Calculated properties

* ScTaO4 [I41md], (110) surface, 4.8 Å film: PBEsol ionization potential 7.98 eV
* NiPtGe [Pmmn], Cu atom occupying a Ni lattice site (Cu_Ni), 8.33% Cu: r2SCAN density of states within about 0.4 eV of the Fermi level 0.416 states/eV per atom
* karrooite (Ti2MgO5), (0 0 1) slab, 15.2 Å film: WC calculated band gap 2.00 eV [experiment: bulk Ti2MgO5 (pseudobrookite, Cmcm): band gap = 3.4 eV]
* SrCaF4 [P4/mmm]: PBE lattice constant a 4.017 Å, lattice constant c 5.714 Å
* AlInO3 [P63/mmc], (10-10) surface, 11.3 Å film: PBE0@PBE ionization potential 7.21 eV
* Fe2KAs2 [I4/mmm]: PBE volume 19.9 Å³ per atom
* AgNiAl2 [P2/m]: SevenNet-0 (machine-learned potential) energy of mixing from AlAg and AlNi in the R-3m structure 60.37 meV/atom
* CdCl2-type CoCl2, ultrathin sheet, 4 layers: LAK net magnetic moment 1.00 μB per atom
* ZrTiPTe2 [C2/m], ultrathin sheet, 1 layer: SevenNet-l3i5 (machine-learned potential) (remark: doubtful: it includes the strain energy of another functional's geometry) formation energy -1.02 eV per atom
* TiPdSi2 [Pmc21]: WC (remark: doubtful: it includes the strain energy of another functional's geometry) formation energy -0.53 eV per atom
* ordered Sn0.2Si0.8C [R3m], neutral antisite Si on the Sn sublattice (Si_Sn), 40-atom cell, from the pure elements: LDA formation energy -3.21 eV
* 4H-ZnS(11-20) surface, 3.8 Å film: r2SCAN (remark: doubtful: it includes the strain energy of another functional's geometry) surface energy 0.43 J/m²
* D022 Al3Ti(1 0 0) surface, 3.8 Å film: PBEsol calculated band gap 0.00 eV [experiment: bulk Al3Ti (phase not stated): band gap = 0 eV (metallic, no gap)]
* Fe3Ni2 [C2/m], (001) surface, 16.5 Å film: MACE-MPA-0 (machine-learned potential) surface energy 2.35 J/m²
* 2H-SiC [P63mc], neutral C-on-Si antisite, under -0.75% of biaxial strain in the (0001) plane, 48-atom cell: r2SCAN mean outward shift of the defect site's first shell of neighbours -0.203 Å, largest shift of a host atom 0.209 Å
* In, slab cut parallel to the (111) plane, about 10 Å thick, with Pb for the outermost In: PBE+SOC (remark: doubtful) density of states within about 0.2 eV of the Fermi level 0.439 states/eV per atom